Computed values

TASK run on sodium interstitial close to the SiO2/Si3N4 interface, 4.8 Å into the amorphous Si3N4 from interface 2, bonded to 1 H + 3 N at charge +1 (remark: one site in one model; shallow levels aren't counted) finished: Fermi-level-independent charge state in the band gap of amorphous Si3N4 = 1 e
rev-vdW-DF2//r²SCAN+rVV10 run on clean Ge(111)-2×2 with adatoms, reaction B(CH3)3(g) → B(CH3)2* + CH3* (dissociative adsorption; B(CH3)2 goes to the Ge rest atom and CH3 to the Ge adatom) at an adatom and the nearest rest atom (bare Ge and bare Ge), 1.66 nm² cell (remark: r2SCAN+rVV10 missed its lab check on barriers) finished: activation barrier from the adsorbed state = 1.11 eV, apparent barrier referenced to separated reactants = 0.74 eV, Ea,rev = 1.00 eV, overall reaction barrier, maximum energy rise from any state to a subsequent state = 1.11 eV
HSE06 on r²SCAN+rVV10 geometries run on antipolar orthorhombic (Pbca) Hf0.25Zr0.75O2 with Mg on 6.25% of the cation sites and compensating vacancies on 3.12% of the O sites, stress-free, one quasi-random Zr23Hf7Mg2O62 cell (remark: not checked against measurements) finished: relative energy (polar Pca2_1 phase = 0) = -4.7 meV per formula unit
rev-vdW-DF2 run on dissociation of adsorbed CH3OH into adsorbed CH3O and H on O-precovered Ir(111) (9.7 O atoms per nm²), lateral cell area: 1.03 nm² (remark: the barrier may be too high, as the path starts above the reactants' lowest state; the layer rearranges into a higher form than its reference, and a lower one may exist; the search may have missed a lower arrangement of the layer) finished: O-H separation at the saddle point for the dissociating bond = 1.61 angstrom, imaginary frequency of the transition state (magnitude, rigid slab) = 290 cm-1, Q_ads^TS (Bader, net) = -0.15 e, ZPE(TS) − ZPE(reactant state) = -0.18 eV